r2SCAN+rVV10 predicts that lanthanum-doped tetragonal Hf$_{0.5}$Zr$_{0.5}$O$_2$ (space group P42/nmc) with La on 12.5% of its cation sites and compensating vacancies on 3.12% of its O sites (+2% biaxial strain relative to the polar phase's (001) plane, lowest-energy orientation for this phase, one Hf$_{14}$Zr$_{14}$La$_4$O$_{62}$ SQS cell) (remark: the tetragonal cell is distorted, and is tetragonal only on average) has an effective coordination number of oxygen of 3.2 and an average bond length of O of 2.165 angstrom. optB88-vdW//rev-vdW-DF2 gives Ti3P-type Nb3Si in P42/n an enthalpy of formation at 298 K (harmonic approximation) of -0.379 eV per atom. harmonic transition-state theory on r2SCAN+rVV10//rev-vdW-DF2 predicts that Al(CH$_3$)Cl(ads) → Al(CH$_3$)(ads) + Cl(ads) on the W(110) surface (remark: the same calculation in rev-vdW-DF2 missed its lab check on barriers; a bond is so stretched that an adsorbate may be little more than its pieces) has a decadic logarithm of the forward rate coefficient in s⁻¹ at 200 °C of 12.0, a decadic logarithm of the forward rate coefficient in s⁻¹ at 300 °C of 12.1 and a decadic logarithm of the forward rate coefficient in s⁻¹ at 400 °C of 12.2. transition-state theory on RPBE//r2SCAN+rVV10 predicts that the etch step (*Si)2(*SiBr)SiBr + H2O(g) → (*Si)2SiBr(OH) + *SiHBr (H2O breaking the Si-Si dimer bond) on Br-terminated Si(100)-(2×1) (one Br per dimer atom) (A$_{cell}$ = 1.18 nm²) (remark: r2SCAN+rVV10 missed its lab check on barriers) has a log10 of the forward rate per vacant site (s⁻¹) from the gas at a reactant partial pressure of 1 Torr and 25 °C of -36.4, a log10 of the forward rate per vacant site (s⁻¹) from the gas at a reactant partial pressure of 1 Torr and 250 °C of -19.9 and a log10 of the forward rate per vacant site (s⁻¹) from the gas at a reactant partial pressure of 1 Torr and 600 °C of -11.0. DLPNO-CCSD(T)/CBS//B3LYP-D4 plus ωB97M-V/SMD solvation gives the aqueous cleavage of the Si-Si bond of SiH2(OH)-SiH2BH3⁻ (a cluster model of boron-doped silicon) by water (in neat water with 3 additional explicit waters, direct route without adduct formation) (remark: this method missed its lab check; the change with temperature is unreliable) a log10 of the Eyring rate constant per bond (s⁻¹) in pure water at 80 °C of -16.1 and a log10 of the Eyring rate constant per bond (s⁻¹) in pure water at 160 °C of -12.5. B2GP-PLYP-D3(BJ)//ωB97X-D3(BJ) gives the gas-phase dissociation Si(NMe2)2(OEt) → Si(NMe2)2 + OEt (remark: not checked against measurements; a structure keeps a stray imaginary mode) a bond dissociation energy D_0 of 2.93 eV. PBE0-D3(BJ) predicts that gaseous Ru(Me-amd)2(CO)2 (Me-amd: N,N'-dimethylacetamidinate) has an electric dipole moment of 4.41 D, a HOMO energy of -5.48 eV, a computed ε$_{LUMO}$ − ε$_{HOMO}$ of 5.08 eV, a zero-point energy (ZPE) of 737.0 kJ/mol and a standard entropy S° at 298 K of 647 J/(mol K). DFT-r2SCAN predicts that a freestanding nanowire (growth direction [100], diameter 1.2 nm) of Pt-Al compound PtAl in P2$_1$3, #198 (38 atoms/cell, cell formula Al$_{19}$Pt$_{19}$, 300 K, I ∥ wire axis) (remark: not checked against measurements) has a G$_{ball}$ of 3.34 G₀, a ballistic electrical conductance divided by cross-section area of 0.229 ×10¹⁵ S/m², a per-area ballistic conductance ratio (G/A)/(G/A)_bulk of 1.13 and a conductivity normalised by its bulk value at the same constant τ of 0.452. a mean-field microkinetic model on optB88-vdW//rev-vdW-DF2 (worse than guessing on published processes) predicts that the Ir(MeCp)(COD)/H$_2$O process for thermal ALD of Ir on Ir(211) (doses: 10 Pa for 2 s then 100 Pa for 10 s, with 5 s purges, cod: 1,5-cyclooctadiene) (remark: this model missed its lab check; every site acts as a step edge in the model; the precursor already loosens a ligand as it lands; the model has no sink for the precursor's carbon, so any that stays limits growth; no growth of Ir, with solid C favoured; that may be false, as this functional puts deposition too far uphill) has a net areal density of Ir atoms added per cycle at 100 °C of 0.00 atoms/nm² and a net areal density of Ir atoms added per cycle at 200 °C of 0.00 atoms/nm². DFT-r2SCAN predicts that an O atom (bonded to 3 In and 1 Zn; 3.99 Å from the defect) at interstitial H (charge -1; as a hydroxyl; nearest metals In at 2.6 Å, Zn at 2.7 Å, In at 2.7 Å, Ga at 3.0 Å and Ga at 3.1 Å) in amorphous InGaZnO4 of low density (4.75 g/cm³) (remark: such values missed their lab check; a learned potential made the glass; metals trap two of the electrons, and in HSE06 such forms are almost never as stable as charge +1) has a ¹⁷O quadrupole coupling constant (C_Q) of 2.91 MHz and an electric field gradient asymmetry parameter of 0.74. scalar-relativistic r2SCAN gives the Zr–Tl pair (neutral atoms, isolated) (lowest-lying state found, unrestricted orbitals) a ⟨S**2⟩ at r = 0.35 Å of 0.75, a ⟨S**2⟩ at r = 0.4 Å of 3.89, a ⟨S**2⟩ at r = 0.45 Å of 15.75, a ⟨S**2⟩ at r = 0.5 Å of 3.76, a ⟨S**2⟩ at r = 0.6 Å of 3.77 and a ⟨S**2⟩ at r = 0.7 Å of 3.76. ωB97M-V//ωB97X-D3(BJ) gives an intermediate formed when Co(CH2CHCH2)(CO)3 undergoes gas-phase ligand exchange with AlCl3 to yield CoCl(CO)3 and Al(CH2CHCH2)Cl2 (singlet, with both the old and the new bonds) (remark: not checked against measurements) a H(298 K) − ΣH(free reactants, 298 K) of -35.1 kJ/mol.